Simulation summary

## CoPtNi3Al3 (P4mm)
hybrid DFT (HSE06) results
formation energy: -0.5 eV per atom

## MnIrNiAl (Pmmm)
MS-B86bl results
remark: doubtful: it relaxed to a cell whose proportions differ from the given one's by over 8%
formation energy: -0.6 eV per atom

## Mg4In3Ge (P4/mmm)
DFT (r2SCAN) results
formation energy: -0.1 eV per atom

## Sr2Mn4GaSi3 (Amm2)
PET-OMat-S (machine-learned potential) results
formation energy: -0.3 eV per atom